AM05 predicts that In_{Zn} in rhombohedral AlO4ScZn (space group #160) (under -3% of biaxial strain in the (0001) plane (on the ordered crystal's own axes), 1 in 4) (remark: doubtful) has a net magnetic moment of the simulation cell (spin only) of 0.118 Bohr magnetons and a maximum local spin moment of 0.035 Bohr magnetons. DFT-r2SCAN predicts that trigonal CHf2N2Zr (space group #156) has an a-axis length of 3.248 Å and a c of 7.945 Å.